{"formula": "rhombohedral As4CdGa4S", "sg": "R3m, #160", "xc": "r²SCAN", "mean polar LO phonon energy [meV]": 34}
{"formula": "orthorhombic AlGa2N3", "sg": "Imm2, #44", "xc": "r²SCAN", "mean polar LO phonon energy [meV]": 96}
{"formula": "AgInSiSe4", "sg": "I-4", "xc": "r2SCAN+rVV10 and r2SCAN", "mean polar LO phonon energy [meV]": 25}
{"formula": "monoclinic Al2As4CaSr2", "sg": "C2/m, #12", "xc": "r2SCAN+rVV10 and r2SCAN", "mean polar LO phonon energy [meV]": 26}
{"formula": "ScIn(BO3)2", "sg": "R-3", "xc": "r²SCAN", "mean polar LO phonon energy [meV]": 74}
{"formula": "LaZnAl11O19", "sg": "P63mc", "xc": "r²SCAN", "mean polar LO phonon energy [meV]": 76}
{"formula": "Ca5Bi3F", "sg": "I4/mcm", "xc": "r2SCAN+rVV10 and r2SCAN", "mean polar LO phonon energy [meV]": 20}
{"formula": "Li3Sr2NbN4", "sg": "Pnnm", "xc": "r²SCAN", "mean polar LO phonon energy [meV]": 49}
{"formula": "monoclinic Ba2Hf3S8", "sg": "C2/m, #12", "xc": "r2SCAN+rVV10 and r2SCAN", "mean polar LO phonon energy [meV]": 34}
{"formula": "monoclinic N2STe2Y4", "sg": "C2/m, #12", "xc": "r²SCAN", "mean polar LO phonon energy [meV]": 40}
{"formula": "orthorhombic Ag3NbSe2Te2", "sg": "Cmm2, #35", "xc": "r2SCAN+rVV10 and r2SCAN", "mean polar LO phonon energy [meV]": 18}
{"formula": "trigonal BiO2SY", "sg": "P3m1, #156", "xc": "r²SCAN", "mean polar LO phonon energy [meV]": 51}
{"formula": "monoclinic Ba3P14", "sg": "P2_1/c, #14", "xc": "r²SCAN", "mean polar LO phonon energy [meV]": 14}
{"formula": "monoclinic ordered Bi2Te2.5S0.5", "sg": "Cm, #8", "xc": "r2SCAN+rVV10 and r2SCAN", "mean polar LO phonon energy [meV]": 15}
{"formula": "orthorhombic ordered Sn0.5Ge0.5S", "sg": "Pmc2_1, #26", "xc": "r2SCAN+rVV10 and r2SCAN", "mean polar LO phonon energy [meV]": 31}
{"formula": "BaSrLaBiO6", "sg": "P-1", "xc": "r²SCAN", "mean polar LO phonon energy [meV]": 52}
{"formula": "Sr3Mg2Cu2As4", "sg": "P-3m1", "xc": "r²SCAN", "mean polar LO phonon energy [meV]": 25}
{"formula": "trigonal As2Be2Ca", "sg": "P-3m1, #164", "xc": "r²SCAN", "mean polar LO phonon energy [meV]": 41}
{"formula": "orthorhombic IrS2", "sg": "Pnma, #62", "xc": "r²SCAN", "mean polar LO phonon energy [meV]": 37}
{"formula": "trigonal CuMgP2Y", "sg": "P3m1, #156", "xc": "r²SCAN", "mean polar LO phonon energy [meV]": 34}
{"formula": "tetragonal Ga2S4Zn", "sg": "P-42m, #111", "xc": "r²SCAN", "mean polar LO phonon energy [meV]": 38}
{"formula": "Bi2TeSe2", "sg": "R3m", "xc": "r2SCAN+rVV10 and r2SCAN", "mean polar LO phonon energy [meV]": 17}
{"formula": "cubic RuTeZr", "sg": "F-43m, #216", "xc": "r²SCAN", "mean polar LO phonon energy [meV]": 33}
{"formula": "trigonal CaCu2S2", "sg": "P-3m1, #164", "xc": "r²SCAN", "mean polar LO phonon energy [meV]": 37}
{"formula": "MgS", "sg": "R3m", "xc": "r²SCAN", "mean polar LO phonon energy [meV]": 54}
{"formula": "trigonal As2Ca3", "sg": "P-3m1, #164", "xc": "r2SCAN+rVV10 and r2SCAN", "mean polar LO phonon energy [meV]": 28}
{"formula": "tetragonal I4STl6", "sg": "P4/mnc, #128", "xc": "r2SCAN+rVV10 and r2SCAN", "mean polar LO phonon energy [meV]": 15}
{"formula": "orthorhombic BeSiN2", "sg": "Pna21", "xc": "r²SCAN", "mean polar LO phonon energy [meV]": 128}
{"formula": "trigonal BiInO6Te", "sg": "P-31c, #163", "xc": "r²SCAN", "mean polar LO phonon energy [meV]": 53}
{"formula": "triclinic Bi2Br7Cs", "sg": "P-1, #2", "xc": "r2SCAN+rVV10 and r2SCAN", "mean polar LO phonon energy [meV]": 17}
{"formula": "monoclinic Cu2HfSeTe2", "sg": "C2/m, #12", "xc": "r²SCAN", "mean polar LO phonon energy [meV]": 19}
{"formula": "stannite-type Cu2Se4SiZn", "xc": "r²SCAN", "mean polar LO phonon energy [meV]": 30}